the reaction cyclo[CH2CH2CH2CHCHCH]* → chd* + H* on Ir(100), chd: 1,3-cyclohexadiene by harmonic transition-state theory on RPBE//rev-vdW-DF2 → log10(kf/s⁻¹) at 200 °C 9.1, log10(kf/s⁻¹) at 300 °C 9.9, log10(kf/s⁻¹) at 400 °C 10.4, 300 °C reverse rate constant per site at unit coverages, log10(k/s⁻¹) 5.0
pristine Co(0001), Ru atom (bonded to 8 C, and to 3 Co of the surface) of intact adsorbed (benzene)(1,3-cyclohexadiene)ruthenium, at a coverage of 1.19/nm² by PBEsol ΔSCF on r2SCAN+rVV10 geometries (remark: its lab check passed, but had no case like this; partly dissociated, with a bond stretched by over 18%; its calibration, in a metal, may not carry over; less sure for a transition metal in a compound) → Ru 3d5/2 core-level binding energy relative to EF (calibrated against one experimental peak) 279.87 eV
wurtzite AlN (P63mc), Au on Al's site, charge -2 by r2SCAN meta-GGA → Bader charge of one Al atom 3.3 Å from the defect center 2.40 e
Ta (Im3̄m), Sn solute substituting for Ta at the 71° mixed dislocation with Burgers vector 1/2⟨111⟩, Burgers vector b = 1/2⟨111⟩, ξ = ⟨111⟩, glide on (110), linear defect density of 1 per 8.5 Å by DFT (PBEsol) (remark: the same calculation in r2SCAN missed its lab check) → defect–dislocation binding energy, positive for attraction 0.12 eV
α-GaN, V_N-Ca_Ga, charge +1, spin 1/2, about Cs symmetry, nucleus: N with 4 Ga at 1.90 to 1.97 Å, 1.9 Å from the atom with the most spin, mean of 2 alike by DD-PBE0 on HSE06 geometries → isotropic part of the nitrogen-14 hyperfine tensor 6.72 MHz, nitrogen-14 anisotropic hyperfine parameter (A∥ − a)/2 1.72 MHz, quadrupolar coupling constant CQ for nitrogen-14 0.76 MHz, Voronoi atomic spin population ρ 0.033 electrons
rutile SnO₂, Sᵢ diffusion, path: the lowest for long-range travel along one line, charge +2 by DFT (PBEsol) (remark: not checked against measurements) → E_mig 1.26 eV
alpha-Ga2O3 (R-3c), Sr on Ga's site by r2SCAN meta-GGA → dNN(Sr–O) at q = +3 2.27 Å, off-centre displacement of the Sr atom at charge +3 0.69 Å, dNN(Sr–O) at q = 0 2.21 Å, off-centre displacement of the Sr atom at charge 0 0.45 Å, dNN(Sr–O) at q = -1 2.21 Å, off-centre displacement of the Sr atom at charge -1 0.40 Å
oxygen vacancy (V_O) in amorphous indium tin oxide with In:Sn = 5:1, averaged over sites by r2SCAN meta-GGA (remark: a learned potential made the glass; not checked against measurements; the RPA puts such levels lower in energy; some of its traps are shallow in r2SCAN, and may ionise in a larger cell; leaves out sites that trap nothing; at some sites another trap is over 1 eV lower) → (2+/0) CTL below the CBM -0.87 eV, CTL (+2/0) depth from the CBM, including any downhill hop at each charge -1.12 eV, EC − ε(+2/0), both charge states at one site -0.74 eV
amorphous indium gallium oxide with an atomic In:Ga ratio of 1:5, O atom (bonded to 3 Ga at 1.88 to 1.93 Å), non-defective cell, melt-quench realization 5 by LAK on r2SCAN geometries (remark: such values missed their lab check; a learned potential made the glass) → ¹⁷O QCC (C_Q) 6.43 MHz
corundum (Al₂O₃), V_O-Ca_Al, ground-state configuration in each charge state by HSE06 hybrid DFT (remark: not checked against measurements) → acceptor ionization energy (0/1−) 4.95 eV, pressure derivative of the (0/-1) level position above the valence-band maximum 5 meV/GPa, shift per unit pressure of the (0/-1) trap depth measured from the conduction band edge, EC − ET 47 meV/GPa
near-interface H interstitial at SiO₂ on GaN(11̄00), 3.3 Å into the amorphous SiO2 from interface 1, bonded to 1 O at charge +1, bonded to 1 Si at charge -1, Fermi level at the VBM of GaN, against H2 molecules by r2SCAN meta-GGA (remark: one site in one model; its depth differs with its charge; not checked against measurements) → defect formation energy in charge state +1 -1.83 eV
amorphous In-Ga-Zn oxide (In:Ga:Zn = 1:1:2), O atom (bonded to 1 In, 1 Ga and 2 Zn; 3.57 Å from the defect) at an O vacancy (charge +2; the missing O was bonded to 2 In and 2 Zn; nearest metals Zn at 2.3 Å, In at 2.3 Å, In at 2.3 Å, Zn at 2.8 Å and Zn at 3.2 Å) by r2SCAN meta-GGA (remark: such values missed their lab check; a learned potential made the glass) → ¹⁷O QCC (C_Q) 3.86 MHz, quadrupole asymmetry parameter η 0.79
o-ZrO₂ (Pca2_1) anion-doped with Se on 1.56% of the anion sublattice, Zr₃₂O₆₃Se supercell, zero stress by r2SCAN meta-GGA (remark: not checked against measurements) → theoretical electronic band gap (counting any defect levels) 3.23 eV
hydroxylated hexagonal La₂O₃(0001) with a surface OH concentration of 10.0 × 10¹⁴ cm⁻², Cl atom (in Cl5Si2; bonded to Si) of the adsorbed product of the step O-H* + Si2Cl6 → O-Si(SiCl3)Cl2* + HCl (SiCl3 = trichlorosilyl), at a coverage of 0.83/nm² by r2SCAN on r2SCAN+rVV10 geometries (remark: one of several forms of this termination; the surface is metastable, as it has a lower form; the product may have lower forms; a little less sure, as it converged slowly) → final-state Bader charge of Cl, including the core-hole charge 0.01 e, extra electrons in the adsorbate's Bader volumes with the core hole relative to the ground state (overestimate of charge transfer) 0.15
gas-phase dissociative electron attachment e⁻ + Sc(OEt)3 → Sc(OEt)2⁻ + OEt by r2SCAN-D4//ωB97X-D3(BJ) (remark: not checked against measurements; a structure keeps a stray imaginary mode) → thermochemical onset at 0 K 4.15 eV
a-Ta₃N₅, reaction Ta-N + NH3 → Ta-NH2 + H-N of one molecule with one Ta-N bond, one site selected for a low-lying transition state and product, d(Ta–N) = 2.2 Å, ∠Ta–N–Ta = 94° and 172° involving this bond, attacked Ta with 6 N neighbors, leaving N with 3 Ta by r2SCAN+rVV10 (remark: barely checked against measurements; a learned potential made the glass; other bonds change too; probably about 0.2 eV too low, to judge by coupled cluster on molecules; the search is unsure in glasses with a metal; the attacked bond doesn't fully break) → reaction barrier measured from the free molecule and the empty glass 0.57 eV
α-cristobalite SiO₂(101) slab with 4.9 single Si–OH groups per square nanometer of surface, reaction Sn-O-H* + SiMe3(NMe2) → Sn-O-SiMe3* + HNMe2 (next cycle's ligand exchange; following O-H* + SnCl4 → O-SnCl3* + HCl and then O-SnCl3* + H2O → O-SnCl2(OH)* + HCl and then O-SnCl2(OH)* + H2O → O-SnCl(OH)2* + HCl and then O-SnCl(OH)2* + H2O → O-Sn(OH)3* + HCl; the grafted Sn is bonded to one O and one OH of the surface), A_cell = 1.63 nm² by HSE06-D3(BJ)//r2SCAN+rVV10 (remark: not checked against measurements; the reference surface relaxed to a lower form; the starting fragment isn't quite the equation's) → energy of the separated products relative to the separated reactants -0.88 eV, energy of reaction with all products still adsorbed, relative to the isolated reactants -1.19 eV, energy of desorption of the volatile reaction product 0.31 eV
aqueous conversion of [TiO(C2H6O2)(H2O)3]²⁺ (distorted octahedral, singlet, ligand bound by 2 alcohol OH, protonated at coordinated alcohol O ×2) to [TiO(C2H6O2)(H2O)4]²⁺ (octahedral, singlet, ligand bound by 1 alcohol OH, protonated at alcohol O and coordinated alcohol O), balanced by liquid water; ligand, in any protonation state: ethylene glycol by LC-ωPBE-D3(BJ)/SMD//B3LYP-D4 with no outer waters (remark: not checked against measurements) → standard free energy change ΔG° at 25 °C 18.0 kJ mol⁻¹
adsorption of CF₂ on fluorinated wurtzite ZnO(0001) carrying 5.6 bridging F per square nanometre, not dissociated, surface concentration 0.92E14 cm-2 by ωB97M-V//r2SCAN+rVV10 (remark: not checked against measurements; the slab has an unscreened polarization field; a bond of the surface opens) → adsorption energy E_ads (negative = exothermic) -1.95 eV
amorphous indium gallium oxide (In:Ga = 1:1 in atomic ratio) with interstitial hydrogen, S1 (180-atom structural model) by HSE06 (relaxed in HSE06) (remark: a learned potential made the glass; the activation energy is too high, to judge by measurements) → migration energy for long-range transport measured from the global-minimum site, charge state +1 1.31 eV
P on Si's site near the interface of SiO2 on Si(001) (model 3), z = 7.7 Å into Si, with z = 0 at interface 1 by HSE06 hybrid DFT (remark: one site in one model; this method missed its lab check) → +1/0 CTL with respect to the VBM of Si 1.08 eV
Mo₃Si (Pm3̄n), Cr_Si, Δμi ≤ 0 and vacancy E_f ≥ 0 as the only bounds on the rich limits, no limits from other compounds by PBEsol on r2SCAN geometries (remark: not checked against measurements) → solution energy of Cr under Mo-rich conditions, relative to bulk Cr 0.74 eV, solution energy of Cr under Si-rich conditions, relative to bulk Cr 2.22 eV
MgO (Fm-3m), Zr on Mg's site, charge 0, spin 1, about D4h symmetry, nucleus: O with 6 Mg at 2.09 to 2.11 Å, 4.71 Å from the atom with the most spin, mean of 8 alike by r2SCAN on HSE06 geometries → CQ(¹⁷O) 0.19 MHz, Voronoi atomic spin population ρ 0.001 electrons
monoclinic HfO₂(001) hydroxylated to 7.6 bridged OH groups/nm², surface Hf atom (bonded to 6 O, and to F of the adsorbate; 1.1 Å below the adsorbate-free surface's top heavy atom) beside reacted hexafluorobutadiene (turned into C4HF6 (with H from the slab, on Hf and O)), at a coverage of 0.95/nm² by r2SCAN ΔSCF on r2SCAN+rVV10 geometries (remark: its lab check passed, but had no case like this; its calibration, in a metal, may not carry over; other products may be lower; less sure for a transition metal in a compound) → Hf 4f7/2 binding energy (referenced to the vacuum level of the adsorbate-free surface, calibrated to one measured line) 21.20 eV
amorphous InGaZnO₄ cooled from the melt at 270 K/ps, O atom (neighbours Ga at 1.88 Å (which has 4 O), Ga at 2.04 Å (5 O), In at 2.22 Å (6 O), In at 2.49 Å (5 O)), defect-free cell from quench 5, reconstructed into a lower-energy geometry, 1 eV spectral smearing, energy scale anchored to the experimental peak of ZnO by r2SCAN with half a core hole (remark: not checked against measurements; a learned potential made the glass) → oxygen K-edge photoabsorption cross section at peak 1 of 3 1.09 Mb, O K-edge XAS peak cross-section (peak 2 of 3) 0.94 Mb, peak absorption cross section σ_peak at the oxygen K edge (3rd peak out of 3) 0.79 Mb
amorphous mixed oxide of indium, gallium and zinc in the atomic proportions 2:3:1, O atom (bonded to 1 In and 2 Ga at 1.86 to 2.12 Å), non-defective cell, melt-quench realization 6 by r2SCAN with semicore states (remark: such values missed their lab check; a learned potential made the glass) → ¹⁷O QCC (C_Q) 3.19 MHz
MoP (P6̄m2), vacancy-assisted Cr migration, on the Mo sublattice, in a pair with one Mo vacancy by r2SCAN meta-GGA (remark: not checked against measurements) → solute–vacancy binding energy (positive = attractive) 0.02 eV
V_OH defect (one H inside an O vacancy) in a-In-Ga-Zn-O with In:Ga:Zn = 2:1:2 by HSE06 hybrid DFT (remark: a learned potential made the glass; not checked against measurements; in r2SCAN it would probably ionise first at some sites) → site-to-site standard deviation of the minimum single-hop barrier from metal-bound H to a hydroxyl, q = +1 0.27 eV
Ti (P6₃/mmc), isolated 3.01 nm thick (0001) slab, 13-atomic-layer film with current flowing along [11̄00] at 300 K by PBEsol on rescaled r2SCAN geometries (remark: not checked against measurements; functionals differ widely on its moments) → conductance per unit width in the ballistic limit (Fermi energy shifted by -0.2 eV) 25.4 G₀/nm, conductance per unit width in the ballistic limit (Fermi energy shifted by -0.1 eV) 26.9 G₀/nm, conductance per unit width in the ballistic limit (Fermi energy shifted by +0.1 eV) 32.1 G₀/nm, conductance per unit width in the ballistic limit (Fermi energy shifted by +0.2 eV) 39.6 G₀/nm
OH⁻ attack on Si(SiH₃)₃–Br (molecular model of silicon after a halogen etch) in water with rupture of the Si–Br bond, 1 M etchant, +3 explicit H2O, direct reaction, no adduct formed by PBE0-D3(BJ)/SMD//B3LYP-D4 (remark: this method missed its lab check; rough, as its top isn't a saddle) → largest free energy barrier at 25 °C measured from the reactants or any preceding minimum 34.9 kJ mol⁻¹, log10 of the Eyring rate constant per bond (s⁻¹) at 25 °C and 1 M etchant 6.7
surface decomposition of CH₃CH(CH₃)NC(CH₃)NC(CH₃)CH₃* to CH₃CH(CH₂)NC(CH₃)NC(CH₃)CH₃* + H* on the Al termination of NiAl(100) by harmonic transition-state theory on rev-vdW-DF2 (remark: this method missed its lab check on barriers) → log10(kf/s⁻¹) at 200 °C 1.7, log10(kf/s⁻¹) at 300 °C 3.4, log10(kf/s⁻¹) at 400 °C 4.6, 300 °C reverse rate constant per site at unit coverages, log10(k/s⁻¹) -1.8, log10 of the reaction probability per gas-surface collision at 300 °C 0.0
first transition state in the aqueous cleavage of the Hf-O bond of Hf(OH)3-OY(OH)2(H2O) (a cluster model of doped or mixed HfO2) by H3PO4, 3 further explicit waters, etchant at 1 mol/L, a path on which the metal first binds the new group; at this point: Hf-O forms by B3LYP-D4/C-PCM → hafnium–oxygen separation along the bond to the leaving group 2.107 Å, magnitude of the imaginary wavenumber 78 1/cm, forming Hf–O bond distance 3.166 Å, attack angle relative to the bond to the leaving group 75 deg